Calculated properties

## freestanding (011)-oriented ZrO2 thin film 8 cation layers thick, cut from the ferroelectric orthorhombic Pca2_1 phase, polarization along c, 1 NH2⁻ adsorbed on the positive surface and 1 H⁺ on the negative surface per 38 Å² cell
one-shot HSE06 on r2SCAN+rVV10 orbitals and geometries results
remark: not checked against measurements; rough, as the bare film leaves this phase
energy change from the bare film (per pair of charges put on the faces, taking up NH3, negative if favorable): 0.099 eV

## a free-standing (011) film of 8 cation layers cut from polar orthorhombic (Pca21) HfO2, polar axis c, with 3 HF taken up on each face per 37 Å² cell
r2SCAN on r2SCAN+rVV10 geometries results
remark: not checked against measurements; includes the effect of the field from its faces' net charge; rough, as the bare film leaves this phase
energy change from the bare film (per HF taken up, negative if favorable): -1.758 eV

## freestanding (100)-oriented tetragonal Hf0.5Zr0.5O2 (P42/nmc) thin film with a thickness of 8 cation layers, indices based on a 3.6 × 3.6 × 5.2 Å unit cell, layered Hf/Zr ordering, 4 adsorbed H2O per face, 37 Å² surface cell
one-shot HSE06 on r2SCAN+rVV10 orbitals and geometries results
remark: the same calculation in r2SCAN+rVV10 missed its lab check; rough, as the bare film leaves this phase
energy change from the bare film (per H2O taken up, negative if favorable): -0.898 eV

## free-standing wz-GaN(0001) (bulk space group P6_3mc, thickness of 3 cation layers), 2×2 slab, F⁻ on the positive side and H⁺ on the negative side, each at a coverage of 3 per 35 Å²
PBEsol on r2SCAN+rVV10 geometries results
remark: not checked against measurements; rough, as the bare film leaves this phase
energy change from the bare film (per pair of charges put on the faces, taking up HF, negative if favorable): -2.373 eV